DFT results

Crystal; Symmetry; System; Functional; Remark; Result
Sc2MoGa5; I4mm; -; DFT (PBEsol); -; electrical resistivity at 300 K 68.6 μΩ cm
CuGa3P2Te2; P-4m2; on the lattice of CuGa3P2Se2; r2SCANh; -; calculated smallest valence-to-conduction band gap at the same k-point 1.040 eV
AuAs; Imma; -; PBEsol+D3(BJ); doubtful: it includes the strain energy of another functional's geometry; ΔH_f 0.11 eV per atom
CsGeSbI6; P312; at 3 GPa; DFT-LDA; without LO-TO splitting; highest-frequency Γ mode without LO–TO splitting 185 cm⁻¹
CaGeI4; C2/m; -; rVV10; doubtful; m_h* (harmonic average over directions) 0.958 m₀
Pd5Ag; P4/mmm; -; DFT-LDA; -; D(E) averaged from about 0.2 eV below to about 0.2 eV above E_F 1.590 states/eV per atom
RbCsCaH4; I4mm; -; BLYP; -; average volume per atom 23.7 Å3/atom
ordered BaI0.5Cl1.5; Cm; -; GW (G0W0 from PBEsol); -; calculated band gap E_g 6.07 eV
MgBeCu2F8; P-1; -; BEEF-vdW; doubtful; m_h* (harmonic average over directions) 6.166 m₀
Ta3Nb4; I4/mmm; +1.5% biaxial strain in the (110) plane, other dimensions held; r2SCAN meta-GGA; without LO-TO splitting; highest-frequency Γ mode without LO–TO splitting 192 cm⁻¹
rock salt NaBr; Fm-3m; +3.38% shear strain between [110] and [001]; WC; -; "energy difference ΔE with respect to the unstrained lattice 0.844 meV/atom; shearing stress 0.303 GPa"
Rb2NaKH4; Cmmm; -; DFT-LDA; -; ΔH_f -0.24 eV per atom